DFT results

Within PET-MAD-S 1.6 (machine-learned potential), Pb3Ge2S3Se2 [R3m] is found to have a cell volume per atom of 25.3 A^3/atom.
GaTiSi [Cmcm] was studied in HSE, where its cell volume per atom equals 14.8 A^3/atom.